Computed values

crystal; space group; system; method; result
InGa3Se4; P63mc; at 300 K; r²SCAN+rVV10; "cubic anharmonic force as a percentage of the harmonic force at classical thermal displacements 18; percentage contribution of four-phonon processes to the scattering of heat-carrying phonons 11; tunnelling contribution as a percentage of thermal conductivity 0.00"
tetragonal BiCrGeO₆; P4₂nm, no. 102; evaluated at temperature T = 600 K; r²SCAN+U; "cubic anharmonic force as a percentage of the harmonic force at classical thermal displacements 18; percentage contribution of four-phonon processes to the scattering of heat-carrying phonons 7; tunnelling contribution as a percentage of thermal conductivity 7"
monoclinic BaY₂F₈; C2/m, no. 12; evaluated at temperature T = 300 K; DFT-r2SCAN; "cubic anharmonic force as a percentage of the harmonic force at classical thermal displacements 17; percentage contribution of four-phonon processes to the scattering of heat-carrying phonons 10; tunnelling contribution as a percentage of thermal conductivity 16"
orthorhombic BaCaTi₂O₆; Amm2, no. 38; evaluated at temperature T = 600 K; DFT-r2SCAN; "cubic anharmonic force as a percentage of the harmonic force at classical thermal displacements 21; percentage contribution of four-phonon processes to the scattering of heat-carrying phonons 13; tunnelling contribution as a percentage of thermal conductivity 29"
triclinic Mg₂Co₃O₈; P1̄, no. 2; evaluated at temperature T = 300 K; r²SCAN+U; "cubic anharmonic force as a percentage of the harmonic force at classical thermal displacements 14; percentage contribution of four-phonon processes to the scattering of heat-carrying phonons 5; tunnelling contribution as a percentage of thermal conductivity 2"
monoclinic Ag₃SnP₇; P2₁/m, no. 11; evaluated at temperature T = 600 K; DFT-r2SCAN; "cubic anharmonic force as a percentage of the harmonic force at classical thermal displacements 25; percentage contribution of four-phonon processes to the scattering of heat-carrying phonons 16; tunnelling contribution as a percentage of thermal conductivity 12"
triclinic BaFe(SO₄)₂; P1̄, no. 2; evaluated at temperature T = 300 K; r²SCAN+U; "cubic anharmonic force as a percentage of the harmonic force at classical thermal displacements 13; percentage contribution of four-phonon processes to the scattering of heat-carrying phonons 17; tunnelling contribution as a percentage of thermal conductivity 19"
monoclinic K₂LiBO₃; C2, no. 5; evaluated at temperature T = 300 K; DFT-r2SCAN; "cubic anharmonic force as a percentage of the harmonic force at classical thermal displacements 17; percentage contribution of four-phonon processes to the scattering of heat-carrying phonons 26; tunnelling contribution as a percentage of thermal conductivity 43"
hexagonal BaFe₄O₇; P6₃/m, no. 176; evaluated at temperature T = 300 K; r²SCAN+U; "cubic anharmonic force as a percentage of the harmonic force at classical thermal displacements 18; percentage contribution of four-phonon processes to the scattering of heat-carrying phonons 8; tunnelling contribution as a percentage of thermal conductivity 10"
M-YTaO₄; -; evaluated at temperature T = 600 K; DFT-r2SCAN; "cubic anharmonic force as a percentage of the harmonic force at classical thermal displacements 20; percentage contribution of four-phonon processes to the scattering of heat-carrying phonons 11; tunnelling contribution as a percentage of thermal conductivity 20"
Y2GeO5; P21/c; at 300 K; DFT-r2SCAN; "cubic anharmonic force as a percentage of the harmonic force at classical thermal displacements 15; percentage contribution of four-phonon processes to the scattering of heat-carrying phonons 6; tunnelling contribution as a percentage of thermal conductivity 12"
LaAl(PO4)2; P-3; at 300 K; DFT-r2SCAN; "cubic anharmonic force as a percentage of the harmonic force at classical thermal displacements 12; percentage contribution of four-phonon processes to the scattering of heat-carrying phonons 17; tunnelling contribution as a percentage of thermal conductivity 16"
rosiaite-type SrSb₂O₆; -; evaluated at temperature T = 300 K; DFT-r2SCAN; "cubic anharmonic force as a percentage of the harmonic force at classical thermal displacements 13; percentage contribution of four-phonon processes to the scattering of heat-carrying phonons 5; tunnelling contribution as a percentage of thermal conductivity 2"
Ca2Sn3O8; C2/m; at 300 K; DFT-r2SCAN; "cubic anharmonic force as a percentage of the harmonic force at classical thermal displacements 15; percentage contribution of four-phonon processes to the scattering of heat-carrying phonons 3; tunnelling contribution as a percentage of thermal conductivity 3"
orthorhombic Ag₂BiAlS₄; Pmn2₁, no. 31; evaluated at temperature T = 300 K; DFT-r2SCAN; "cubic anharmonic force as a percentage of the harmonic force at classical thermal displacements 23; percentage contribution of four-phonon processes to the scattering of heat-carrying phonons 25; tunnelling contribution as a percentage of thermal conductivity 26"
IrGe; Pnma; at 300 K; DFT-r2SCAN; "cubic anharmonic force as a percentage of the harmonic force at classical thermal displacements 19; percentage contribution of four-phonon processes to the scattering of heat-carrying phonons 5; tunnelling contribution as a percentage of thermal conductivity 3"
monoclinic CrPTeS₃; C2/m, no. 12; evaluated at temperature T = 600 K; r²SCAN+rVV10; "cubic anharmonic force as a percentage of the harmonic force at classical thermal displacements 23; percentage contribution of four-phonon processes to the scattering of heat-carrying phonons 18; tunnelling contribution as a percentage of thermal conductivity 5"
monoclinic ZrSe₃; P2₁/m, no. 11; evaluated at temperature T = 600 K; r²SCAN+rVV10; "cubic anharmonic force as a percentage of the harmonic force at classical thermal displacements 25; percentage contribution of four-phonon processes to the scattering of heat-carrying phonons 18; tunnelling contribution as a percentage of thermal conductivity 6"
trigonal SrHfWO₆; P3̄1c, no. 163; evaluated at temperature T = 300 K; DFT-r2SCAN; "cubic anharmonic force as a percentage of the harmonic force at classical thermal displacements 15; percentage contribution of four-phonon processes to the scattering of heat-carrying phonons 7; tunnelling contribution as a percentage of thermal conductivity 9"
Cu4In3AlSe8; P1; at 300 K; DFT-r2SCAN; "cubic anharmonic force as a percentage of the harmonic force at classical thermal displacements 22; percentage contribution of four-phonon processes to the scattering of heat-carrying phonons 16; tunnelling contribution as a percentage of thermal conductivity 3"
monoclinic ScSe₂; C2/m, no. 12; evaluated at temperature T = 600 K; DFT-r2SCAN; "cubic anharmonic force as a percentage of the harmonic force at classical thermal displacements 26; percentage contribution of four-phonon processes to the scattering of heat-carrying phonons 7; tunnelling contribution as a percentage of thermal conductivity 8"
monoclinic Ba₃SrMg₂Si₄O₁₄; Cm, no. 8; evaluated at temperature T = 300 K; DFT-r2SCAN; "cubic anharmonic force as a percentage of the harmonic force at classical thermal displacements 14; percentage contribution of four-phonon processes to the scattering of heat-carrying phonons 7; tunnelling contribution as a percentage of thermal conductivity 17"
cubic Pb₇SnTe₈; Fm3̄m, no. 225; evaluated at temperature T = 300 K; r²SCAN+rVV10; "cubic anharmonic force as a percentage of the harmonic force at classical thermal displacements 26; percentage contribution of four-phonon processes to the scattering of heat-carrying phonons 21"
tetragonal Hf₅Te₄; I4/m, no. 87; evaluated at temperature T = 600 K; DFT-r2SCAN; "cubic anharmonic force as a percentage of the harmonic force at classical thermal displacements 22; percentage contribution of four-phonon processes to the scattering of heat-carrying phonons 6; tunnelling contribution as a percentage of thermal conductivity 7"
triclinic Cu(NO₃)₂; P1̄, no. 2; evaluated at temperature T = 300 K; r²SCAN+rVV10; "cubic anharmonic force as a percentage of the harmonic force at classical thermal displacements 13; percentage contribution of four-phonon processes to the scattering of heat-carrying phonons 18; tunnelling contribution as a percentage of thermal conductivity 6"
trigonal GeSiAsP; P3m1, no. 156; evaluated at temperature T = 600 K; r²SCAN+rVV10; "cubic anharmonic force as a percentage of the harmonic force at classical thermal displacements 21; percentage contribution of four-phonon processes to the scattering of heat-carrying phonons 15; tunnelling contribution as a percentage of thermal conductivity 0.00"
CaY3Mn4O12; Pm; at 600 K; r²SCAN+U; "cubic anharmonic force as a percentage of the harmonic force at classical thermal displacements 22; percentage contribution of four-phonon processes to the scattering of heat-carrying phonons 8; tunnelling contribution as a percentage of thermal conductivity 36"
monoclinic Ba₃B₆O₁₁(OH)₂; Pc, no. 7; evaluated at temperature T = 300 K; DFT-r2SCAN; "cubic anharmonic force as a percentage of the harmonic force at classical thermal displacements 12; percentage contribution of four-phonon processes to the scattering of heat-carrying phonons 21; tunnelling contribution as a percentage of thermal conductivity 28"
TlGdSe2; R-3m; at 300 K; r²SCAN+rVV10; "cubic anharmonic force as a percentage of the harmonic force at classical thermal displacements 21; percentage contribution of four-phonon processes to the scattering of heat-carrying phonons 19; tunnelling contribution as a percentage of thermal conductivity 4"
monoclinic Sm₂Ta₂O₇Cl₂; C2/m, no. 12; evaluated at temperature T = 600 K; DFT-r2SCAN; "cubic anharmonic force as a percentage of the harmonic force at classical thermal displacements 19; percentage contribution of four-phonon processes to the scattering of heat-carrying phonons 9; tunnelling contribution as a percentage of thermal conductivity 17"
tetragonal Sc₂IrO₆; P4₂/mnm, no. 136; evaluated at temperature T = 600 K; DFT-r2SCAN; "cubic anharmonic force as a percentage of the harmonic force at classical thermal displacements 21; percentage contribution of four-phonon processes to the scattering of heat-carrying phonons 10; tunnelling contribution as a percentage of thermal conductivity 9"
RuSe2; Pa-3; at 600 K; DFT-r2SCAN; "cubic anharmonic force as a percentage of the harmonic force at classical thermal displacements 15; percentage contribution of four-phonon processes to the scattering of heat-carrying phonons 11; tunnelling contribution as a percentage of thermal conductivity 2"